Calculated properties

Compound & Symmetry & Theory & Result \\
\hline
Al$_2$GeO$_4$ & Ama2 & GW (G₀W₀@r²SCAN) & calculated band gap 6.78 eV \\
Pt$_8$Te & I4/mmm & r2SCAN & absorption of a small sphere in water (400 to 700 nm) 11 μm²/μm³; absorption of a small sphere in water (700 to 1350 nm) 2.4 μm²/μm³ \\
CdTcO4Br & C2/m & r2SCAN & electrons per atom (filled shells, Br 4p) 5.6; band centre from the valence band top (filled shells, Br 4p) -1.06 eV \\
Hf$_3$Pt$_2$CuZn$_3$ & P-62m & r2SCAN & quadrupole coupling size (Cu) 11.5 MHz; highest NQR line (Cu) 5.75 MHz; field gradient Vzz (Zn) -2.63 ×10²¹ V/m²; field gradient's asymmetry (Zn) 0.65; quadrupole coupling size (Zn) 7.77 MHz; highest NQR line (Zn) 2.18 MHz \\